Calculated properties

At the hybrid DFT (HSE06) level, Ba$_4$N$_4$ClF (C2, No. 5) shows a theoretical band gap E$_g$ of 0.0 eV.

At the hybrid DFT (HSE06) level, the (100) surface of K2NaNbSe4 (I-42m) (12.0 Å film) shows a theoretical band gap E$_g$ of 2.5 eV.

At the DFT (r2SCAN) level, PbIr$_4$Ge$_3$ (Pm, No. 6) shows a theoretical band gap E$_g$ of 0.0 eV.

At the GW (G0W0 from r2SCAN) level, Sr3SeTe2 (P-3m1) shows a theoretical band gap E$_g$ of 3.0 eV.

According to HISS, the (11-20) surface of Zn$_2$SrF$_6$ (P-31m, No. 162) (film 5.3 angstroms in thickness) has a theoretical band gap E$_g$ of 8.0 eV.

At the hybrid DFT (HSE06) level, the (11-20) surface of ordered Cd$_{0.8}$Zn$_{0.2}$S$_{0.2}$Se$_{0.8}$ (R3m, No. 160) (film 4.2 angstroms in thickness) shows a theoretical band gap E$_g$ of 2.9 eV.

According to hybrid DFT (HSE06), NiCo$_3$Ca$_4$O$_4$ (Fmmm, No. 69) (remark: doubtful: the run may have ended in a false, metastable or unconverged electronic or spin state) has a theoretical band gap E$_g$ of 0.0 eV.

According to hybrid DFT (HSE06), Pb$_4$SrSe$_5$ (Immm, No. 71) has a theoretical band gap E$_g$ of 1.4 eV.

According to DFT (r2SCAN), Ca4Rh2Zn3 (C2/m) has a theoretical band gap E$_g$ of 0.0 eV.

At the HSEsol level, the (0001) surface of In$_3$Rh$_2$ (P-3m1, No. 164) (film 5.5 angstroms in thickness) shows a theoretical band gap E$_g$ of 0.0 eV.

At the rev-vdW-DF2 level, a two-dimensional structure of tolbachite (copper(II) chloride) (C2/m, No. 12) (1L) (remark: doubtful: the gap is so narrow that the bands may be crossed or inverted) shows a theoretical band gap E$_g$ of 0.1 eV.

According to DFT (LDA), the (10-11) surface of Cu$_2$LaP$_2$ (P-3m1, No. 164) (film 12.1 angstroms in thickness) has a theoretical band gap E$_g$ of 0.0 eV.

According to HSE12s, the (010) surface of ordered Rb$_{0.4}$Na$_{0.6}$Br (C2/m, No. 12) (film 4.5 angstroms in thickness) has a theoretical band gap E$_g$ of 5.3 eV.

According to HSE12s, the (110) surface of MgSc2Ni (P4/mmm) (4.5 Å film) has a theoretical band gap E$_g$ of 0.0 eV.

According to hybrid DFT (HSE06), the (001) surface of In$_4$Ni$_3$ (C2/m, No. 12) (film 14.7 angstroms in thickness) has a theoretical band gap E$_g$ of 0.0 eV.

At the hybrid DFT (HSE06) level, AgScSr$_2$Te$_4$ (P2/m, No. 10) shows a theoretical band gap E$_g$ of 1.0 eV.

At the HISS level, a (100) film of KAgF5 (about 13 Å thick (on the ordered crystal's own axes), with Br for the outermost F) shows a theoretical band gap E$_g$ of 0.0 eV.

According to r2SCAN+SOC, the (001) surface of SrCa3Rh (P-1) (7.0 Å film) has a theoretical band gap E$_g$ of 0.0 eV.

At the DFT (r2SCAN) level, the (100) surface of Hf2In5 (P4/mbm) (5.1 Å film) shows a theoretical band gap E$_g$ of 0.0 eV.

At the hybrid DFT (HSE06) level, CdSb$_2$ (P-3m1, No. 164) shows a theoretical band gap E$_g$ of 0.0 eV.

At the DFT (r2SCAN) level, the (11-20) surface of SrBeSbH (P3m1) (4.2 Å film) shows a theoretical band gap E$_g$ of 1.7 eV.

At the MS-PBEl level, a (001)-oriented film of NbGe (approximately 10 Å thick, with Ta on the outermost Nb sites) shows a theoretical band gap E$_g$ of 0.0 eV.

According to r2SCAN+SOC, Sn$_5$In$_4$ (C2/m, No. 12) has a theoretical band gap E$_g$ of 0.0 eV.

At the hybrid DFT (HSE06) level, the (111) surface of USn3 (Pm-3m) (10.5 Å film) (remark: not the ground state) shows a theoretical band gap E$_g$ of 0.0 eV. Measurements on bulk USn3 (Pm-3m) find a band gap of 0 eV (a metal, no gap).